Crystal  Case  Functional  Remark  log10(θ) at adsorption-desorption equilibrium for the intact molecule, 250 °C, reactions ignored
a-HfO₂ with a surface OH coverage of 6.7 per nm²  HfI4 adsorbed on a full inhibitor layer of bis(dimethylamino)dimethylsilane (bound by SiMe2(NMe2)2 + H* → SiC4H12N* + C2H7N; 1.7 per nm²), less one molecule per cell,, in-plane cell area 1.19 nm², pressure of the gas 10 Pa  transition-state theory on rev-vdW-DF2//r²SCAN+rVV10  not checked against measurements; one patch of a glass that a learned potential made; with estimated vibrations  -4.6
methylated amorphous SiO2 (a model of SiOCH), with 2.8 Si-CH3 and 1.4 OH per nm², carrying the product of O-H* + CoCp(CO)2 → O-Co(CO)2* + CpH  H2 adsorbed, 1.45 nm² cell, gas at 10 Pa  transition-state theory on optB88-vdW//r²SCAN+rVV10  not checked against measurements; a structure isn't fully relaxed; one patch of a glass that a learned potential made; the slab may have a lower form  -9.4
bare W(110)  tricarbonyl(cycloheptatriene)molybdenum adsorbed on a full inhibitor layer of butanal (bound by butanal → C4H7O* + ½ H2; 4.0 per nm²), 1.48 nm² cell, gas at 10 Pa  transition-state theory on optB88-vdW//r²SCAN+rVV10  not checked against measurements; with estimated vibrations  -8.1
bare TiN(100) surface  tricarbonyl(trimethylenemethane)ruthenium adsorbed on a full inhibitor layer of iodoethane (bound by EtI → C2H5* + I*; 1.7 per nm²), in-plane cell area 1.78 nm², pressure of the gas 10 Pa  transition-state theory on r²SCAN+rVV10  not checked against measurements; its electronic state is in doubt; with estimated vibrations  -1.5
clean Cu(111) surface  tricarbonyl(trimethylenemethane)ruthenium adsorbed on a full inhibitor layer of HCOOH (bound by HCOOH → CHO2* + ½ H2; 6.7 per nm²), in-plane cell area 1.48 nm², pressure of the gas 10 Pa  transition-state theory on rev-vdW-DF2//r²SCAN+rVV10  not checked against measurements; with estimated vibrations  -10.3
bare Ru(0001)  bis(ethylcyclopentadienyl)ruthenium adsorbed on a full inhibitor layer of phenylphosphonic acid (bound by PhPO3H2 → PC6H6O3* + ½ H2; 1.9 per nm²), less one molecule per cell,, 1.57 nm² cell, gas at 10 Pa  transition-state theory on optB88-vdW//r²SCAN+rVV10  not checked against measurements; with estimated vibrations  -0.1